DFT results

We ran CCSD(T)//ωB97X-D3(BJ) on the gas-phase dissociative ionization e⁻ + Ru(allyl)(CO) → Ru(allyl)⁺ + CO + 2 e⁻ (remark: not checked against measurements; some of this molecule's thresholds have a large triples correction) and found that its thermochemical threshold energy at 0 K is 8.71 eV.